Computed values

- Ge3SiO8 [P2], +4.5% uniaxial strain along [100], other dimensions held: GGA-PBE (remark: without LO-TO splitting) highest phonon wavenumber at q = 0 (without LO–TO splitting) 734 cm-1
- Sc₂Ti₂O₇ [C2/m]: GW (G0W0@PBE) calculated lowest direct band-gap energy E_dir 5.841 eV
- ZrV₃N₄ [Cmmm]: GGA-PBE (remark: not the ground state; doubtful) density 6.412 g/cm3, nearest-neighbor distance averaged over all atoms 2.101 Å, lattice parameter a 5.999 Å, lattice constant b 8.561 Å, lattice parameter c 3.026 Å, mean V-site bond distance (CN = 6) 2.113 Å
- zirconium monoarsenide (ZrAs) [F-43m]: GGA-PBEsol density 5.128 g/cm3, nearest-neighbor distance averaged over all atoms 2.595 Å, lattice parameter a 5.993 Å, shortest Zr–X distance (X any atom) 2.595 Å
- SnMgS₂ [P4/mmm]: LDA wavenumber of the lowest-lying optical phonon at the Brillouin zone centre (negative if imaginary) 92.09 cm-1
- CrTiCN [Cm]: r²SCAN electronic density of states near the Fermi level (within about 0.4 eV) 0.133 states/eV per atom, largest atomic spin magnetic moment 2.454 Bohr magnetons
- Sn₂Zn₃O₅ [R3m]: GGA-PBE density 5.709 g/cm3, nearest-neighbor distance averaged over all atoms 2.063 Å, lattice parameter a 3.334 Å, lattice parameter c 46.55 Å, mean Sn-site bond distance (CN = 4) 2.369 Å
- ordered Na₀.₅Li₀.₅BaBi [P-62m]: HSE06@PBE calculated Eg 1.00 eV
- antiperovskite Ca3PbO [Pm-3m]: GGA-PBEsol (remark: without LO-TO splitting) highest phonon wavenumber at q = 0 (without LO–TO splitting) 285 cm-1
- C15 ScAl2 [Fd-3m], -1.5% uniaxial strain along [111]: GGA-PBEsol lattice parameter a 7.505 Å, density 3.110 g/cm3, nearest-neighbor distance averaged over all atoms 2.786 Å, minimum first-shell distance around Sc 3.085 Å, longest Sc bond length in the first coordination shell 3.261 Å, strain averaged over the two transverse directions 0.312 % [experimental value: unstrained ScAl2 (Cu2Mg type, Fd-3m): a = 7.58 Å; unstrained ScAl2 (Fd-3m): density 3.017 g/cm³ (X-ray density)]
- Ca₃AsSb [Pm-3m], +1.2% strain applied along the [110] axis: GW (G0W0@PBE) calculated Eg 0.91 eV
- TiWSiGe [Pmm2]: PET-OMAD-S (machine-learned potential) bulk modulus B 172 GPa